Simulation summary

- Ta in Im-3m, randomly placed Nb atoms on Ta sites, 6.0 per 100 lattice sites: LDA on PBEsol geometries Fermi-level DOS per atom 1.2 states/(eV atom)